ωB97M-V//r2SCAN+rVV10 with a CCSD(T) cluster correction predicts that the reaction Ge2H6(g) + H* → GeH3* + GeH4(g) (exchange with a surface group; the molecule's Ge atom gives one of its own H atoms to the leaving group, and takes the surface's) at a surface Si atom on H-covered Si(110) (1.25 nm² cell) (remark: not checked against measurements; a lower path may exist) has an Ea (relative to the adsorbed state) of 1.66 eV, an energy of the transition state above the separated reactants of 1.36 eV, a reverse activation energy from the adsorbed products of 1.67 eV and an overall reaction barrier, maximum energy rise from any state to a subsequent state, including product desorption of 1.66 eV.
r2SCAN+rVV10 predicts that the ligand transfer O* + CCl4 → O-CCl3* + Cl*, which hands Cl to a top Si atom (originally bonded to 4 O) on amorphous SiO2 with 1.4 free OH per nm² (1.45 nm² cell) (remark: not checked against measurements; one patch of a glass that a learned potential made; the saddle may be that of another motion; the site is in a strained three-membered ring; the surface is metastable, as it has a lower form) has an activation energy Ea, referenced to the adsorbed state of 2.21 eV, a ΔETS (relative to the separated reactants) of 1.65 eV, a backward reaction barrier of 3.40 eV and a max_(i<j) (Ej − Ei) along the reaction path of 2.21 eV.